First-principles data

| crystal | space group | method | theoretical energy band gap [eV] |
|---|---|---|---|
| RuAl2B6 | R-3m, No. 166 | DFT (r2SCAN) | 0.00 |
| Tl2SbBi | P-4m2, No. 115 | DFT-PBEsol | 0.00 |